Computed values

When BHf6Sn2 [P-62m, hexagonal] is calculated with r2SCAN, the colour CIELAB (L*) is 79, the colour CIELAB (a*) is -3, the colour CIELAB (b*) is 11 and the colour CIELAB (C*) is 12.
We ran r2SCAN on Pd5Sb2 [C2/m, monoclinic] and found that its colour CIELAB (L*) is 78, its colour CIELAB (a*) is 0.00, its colour CIELAB (b*) is 5 and its colour CIELAB (C*) is 5.
We ran r2SCAN on Al4PdPtY2 [Amm2, orthorhombic] and found that its colour CIELAB (L*) is 79, its colour CIELAB (a*) is 1, its colour CIELAB (b*) is 3 and its colour CIELAB (C*) is 3.
When In2LaMg3 [C2/m, monoclinic] is calculated with r2SCAN, the colour CIELAB (L*) is 84, the colour CIELAB (a*) is -1, the colour CIELAB (b*) is 1 and the colour CIELAB (C*) is 1.
When Co7Cr [P-6m2, hexagonal] is calculated with r2SCAN, the colour CIELAB (L*) is 87, the colour CIELAB (a*) is 0.00, the colour CIELAB (b*) is 0.00 and the colour CIELAB (C*) is 0.00.
When CFePtY2 [P4/mmm, tetragonal] is calculated with r2SCAN, the colour CIELAB (L*) is 75, the colour CIELAB (a*) is -2, the colour CIELAB (b*) is 2 and the colour CIELAB (C*) is 3.
When As4Rh [P21/c, monoclinic] is calculated with r2SCAN, the colour CIELAB (L*) is 72, the colour CIELAB (a*) is 0.00, the colour CIELAB (b*) is -3 and the colour CIELAB (C*) is 3.
We ran r2SCAN on Cu2GeLa2Si [P-6m2, hexagonal] and found that its colour CIELAB (L*) is 70, its colour CIELAB (a*) is 4, its colour CIELAB (b*) is 2 and its colour CIELAB (C*) is 5.
When BiGaPd5 [P4/mmm, tetragonal] is calculated with r2SCAN, the colour CIELAB (L*) is 85, the colour CIELAB (a*) is 0.00, the colour CIELAB (b*) is 5 and the colour CIELAB (C*) is 5.
When AgAu3La2 [Fmmm, orthorhombic] is calculated with r2SCAN, the colour CIELAB (L*) is 78, the colour CIELAB (a*) is 2, the colour CIELAB (b*) is 7 and the colour CIELAB (C*) is 8.
When La2MgRh3Sb4 [P-4m2, tetragonal] is calculated with r2SCAN, the colour CIELAB (L*) is 71, the colour CIELAB (a*) is -1, the colour CIELAB (b*) is -2 and the colour CIELAB (C*) is 2.
When C2InTi3 MAX phase is calculated with r2SCAN, the colour CIELAB (L*) is 75, the colour CIELAB (a*) is 4, the colour CIELAB (b*) is -2 and the colour CIELAB (C*) is 4.
We ran r²SCAN+rVV10 on Ac4Ir2S [R-3m] and found that its colour CIELAB (L*) is 66, its colour CIELAB (a*) is 14, its colour CIELAB (b*) is -4 and its colour CIELAB (C*) is 14.
When Au4La3Si4 [Immm, orthorhombic] is calculated with r2SCAN, the colour CIELAB (L*) is 74, the colour CIELAB (a*) is 0.00, the colour CIELAB (b*) is 3 and the colour CIELAB (C*) is 3.
When Ni9Zn2Sn [P4/mmm] is calculated with r2SCAN, the colour CIELAB (L*) is 85, the colour CIELAB (a*) is -2, the colour CIELAB (b*) is 6 and the colour CIELAB (C*) is 6.
We ran r2SCAN on Cu3GeSe4 [I-42m] and found that its colour CIELAB (L*) is 55, its colour CIELAB (a*) is 5, its colour CIELAB (b*) is -2 and its colour CIELAB (C*) is 5.
We ran r2SCAN on CHf4O [P21/c, monoclinic] and found that its colour CIELAB (L*) is 71, its colour CIELAB (a*) is 3, its colour CIELAB (b*) is 2 and its colour CIELAB (C*) is 3.
When CdEu2Zn [P4/mmm, tetragonal] is calculated with r2SCAN, the colour CIELAB (L*) is 74, the colour CIELAB (a*) is 4, the colour CIELAB (b*) is -2 and the colour CIELAB (C*) is 5.
We ran r2SCAN on LaPd2Pt [P4/mmm, tetragonal] and found that its colour CIELAB (L*) is 76, its colour CIELAB (a*) is 0.00, its colour CIELAB (b*) is 1 and its colour CIELAB (C*) is 1.
When VZn6 [Fm-3m] is calculated with r2SCAN, the colour CIELAB (L*) is 71, the colour CIELAB (a*) is 5, the colour CIELAB (b*) is -4 and the colour CIELAB (C*) is 6.
We ran r2SCAN on In5La2Pd4 [Fmmm, orthorhombic] and found that its colour CIELAB (L*) is 76, its colour CIELAB (a*) is 4, its colour CIELAB (b*) is 5 and its colour CIELAB (C*) is 7.
We ran r2SCAN on FeNbPtRh [Pmmm, orthorhombic] and found that its colour CIELAB (L*) is 84, its colour CIELAB (a*) is -1, its colour CIELAB (b*) is 2 and its colour CIELAB (C*) is 2.
When Ag5IrLa6 [Cmmm, orthorhombic] is calculated with r2SCAN, the colour CIELAB (L*) is 78, the colour CIELAB (a*) is -8, the colour CIELAB (b*) is 6 and the colour CIELAB (C*) is 10.
When CaGe2MgPd [I-4m2, tetragonal] is calculated with r2SCAN, the colour CIELAB (L*) is 71, the colour CIELAB (a*) is 1, the colour CIELAB (b*) is -1 and the colour CIELAB (C*) is 1.